gaseous WF3(OH), name: trifluoro(hydroxo)tungsten by ωB97M-V without VV10//ωB97X-D3(BJ) (remark: not checked against measurements) → mean static electronic polarisability 7.14 Å^3
α-quartz SiO2 [P3221], C on Si's site next to interstitial H, in its lowest form at each charge by r2SCAN meta-GGA (remark: not checked against measurements) → lowest principal elastic dipole moment at charge -1 and E_F = E_v (positive sign: defect expands the lattice) -6.7 eV, intermediate principal double-force moment of the defect (elastic dipole, positive = expansive), charge -1, Fermi level at the top of the valence band -1.1 eV, elastic dipole tensor, max. principal value (q = -1, E_F at VBM, > 0 for expansion) 7.5 eV
RhSi [Pnma], 0.2 at.% excess Rh by r2SCAN + transition-state theory with r2SCAN vibrations (remark: this method missed its lab check on diffusion in compounds; a lower path may exist) → E_a(Rh, ∥ c, 300 °C) for net transport, non-tracer 1.51 eV, lg D of Rh parallel to c at 100 °C, mass-transport diffusivity rather than tracer diffusivity, D in cm² s⁻¹ -26.5, lg D of Rh parallel to c at 300 °C, mass-transport diffusivity rather than tracer diffusivity, D in cm² s⁻¹ -19.4, lg D of Rh parallel to c at 400 °C, mass-transport diffusivity rather than tracer diffusivity, D in cm² s⁻¹ -17.4, D_0,c(Rh), net-transport diffusivity, not tracer 8e-07 cm²/s, activation volume for net-transport (non-tracer) diffusion of Rh along the c axis 0.63 atomic volumes
Si(001)-(2×1) slab with the remaining surface sites passivated by hydrogen, band of the Si-Cl stretch of Cl bonded to Si (2 modes per cell) at the reacting site after the step SiH2Cl2(g) → SiH2Cl* + Cl* (at the two atoms of one dimer (bare Si and bare Ge)), 2.4 nm² surface cell by r2SCAN+rVV10 (remark: the product may have lower forms) → lowest harmonic frequency in the band 522 cm^-1, max. harmonic freq. in the band 548 cm^-1, band position in the harmonic approximation with the electric vector perpendicular to the surface 548 cm^-1, band position (harmonic, electric vector parallel to the surface) 530 cm^-1
hydroxylated cubic bixbyite In2O3(111) with 3.4 bridging OH groups per nm², reaction O-H* + Sn(iPr)(NMe2)3 → O-Sn(iPr)(NMe2)2* + HNMe2 (first ligand exchange), 1.78 nm² supercell by RPBE//r2SCAN+rVV10 (remark: r2SCAN+rVV10 missed its lab check on barriers) → activation energy with respect to the adsorbed reactant 0.02 eV, transition state energy with respect to the isolated reactants 0.74 eV, reverse barrier from the adsorbed products 0.04 eV, max(E_j − E_i) over all states i and later states j of the reaction path, including the desorbed state 0.74 eV
bare W(110) slab, HfI4 adsorbed on a full inhibitor layer of bis(dimethylamino)dimethylsilane (bound by SiMe2(NMe2)2 → SiC4H12N* + C2H6N*; 1.3 per nm²), surface cell area 1.48 nm² by transition-state theory on optB88-vdW//r2SCAN+rVV10 (remark: not checked against measurements; it binds more strongly between the inhibitors; with estimated vibrations) → base-10 logarithm of the rate constant for desorption of the intact molecule in s⁻¹ at 150 °C 10.9, base-10 logarithm of the rate constant for desorption of the intact molecule in s⁻¹ at 250 °C 12.2
beta-Si3N4 [P63/m], C on N's site next to C on Si's site, charge +2, spin 1/2, on the N site with 3 Si at a mean 1.73 Å, about Cs symmetry by DD-PBE0 on HSE06 geometries → sum of C atomic spin populations 0.76 electrons, sum of N atomic spin populations 0.18 electrons, sum of Si atomic spin populations 0.05 electrons
cyclo[C(CH2CH3)(O)CHCHCHCH]* on Ru(0001) by optB88-vdW//rev-vdW-DF2 (remark: the same calculation in rev-vdW-DF2 missed its lab check) → formation energy E_f with respect to gaseous CH4, H2O and H2 5.42 eV
Al:ZrO2 in the antipolar Pbca phase, 6.25 cation% Al, with compensating V_O on 1.56% of O sites, in-plane lattice fixed to the polar phase's (001) plane at +3% biaxial strain, most stable orientation of this phase, one Zr30Al2O63 special quasirandom structure by DFT (PBEsol) (remark: not checked against measurements) → min(a_pc, b_pc, c_pc) 4.883 Å, intermediate edge length of the pseudocubic cell 5.184 Å, max(a_pc, b_pc, c_pc) 5.398 Å
neutral Rh atom interacting with a neutral Pd atom in vacuum, lowest state found, E(AB) − E(A) − E(B) by scalar-relativistic Hartree-Fock (remark: not checked against measurements) → V(r = 0.35 Å) 8257.9 eV, V(r = 0.4 Å) 5653.3 eV, V(r = 0.45 Å) 4029.4 eV, V(r = 0.5 Å) 2971.4 eV, V(r = 0.6 Å) 1697.9 eV, V(r = 0.7 Å) 980.2 eV
cleavage of CO2* into CO* and O* on Mo(110) with 10.7 CO per nm² preadsorbed, supercell area of 1.12 nm² by RPBE//rev-vdW-DF2 (remark: any barrier to entering the layer is left out; the saddle is mainly another motion than the bond's breaking) → transition-state energy referenced to the vapor-phase reactant 1.87 eV
HCHO adsorbed on bare cubic TaN(100), distorted, coverage 0.65 per nm², intact by r2SCAN+rVV10 (remark: the thin slab distorts; the surface is metastable, as it has a lower form) → net Bader charge of the adsorbate -1.03 e, ΔΦ 0.25 eV
gas-phase EI fragmentation pathway SnH3I + e⁻ → SnH2I + H⁺ + 2e⁻ by PBE0-D3(BJ)//ωB97X-D3(BJ) (remark: not checked against measurements) → E_th (thermochemical, 0 K) 16.60 eV
polar Pca2_1 Hf0.5Zr0.5O2(001) slab between the (110) faces of two molybdenum electrodes shorted together, 8 cation planes thick, ordered alloy, bcc Mo strained to fit the film, abrupt single-domain model, polarization counted from cubic fluorite, with 1/6 O removed for each outermost cation at its top interface by LDA on r2SCAN+rVV10 geometries (remark: not checked against measurements) → average electron barrier of the two contacts, poled up minus poled down 0.02 eV, energy per unit area for upward polarization relative to downward -0.05 J m⁻²
lone O ad-atom on Pd(111) by transition-state theory on RPBE with PBEsol's prefactor (remark: the same calculation in r2SCAN+rVV10 missed its lab check on barriers; the slab's magnetism may be an artefact) → single-path hopping rate in the most favourable direction at 25 °C 58000 s⁻¹, single-path hopping rate in the most favourable direction at 100 °C 2.6e+06 s⁻¹, single-path hopping rate in the most favourable direction at 250 °C 1.9e+08 s⁻¹, single-path hopping rate in the most favourable direction at 400 °C 2.1e+09 s⁻¹
atomic H adsorbed on Ge(100)-(2×1), with one SH and one H on each dimer, and every SH on the same side of the row, surface coverage 0.78 /nm² by RPBE-D3//r2SCAN+rVV10 (remark: not checked against measurements; a bond of the surface opens) → adsorption energy (negative if bound) -1.56 eV, adsorption energy relative to ½ H2 0.73 eV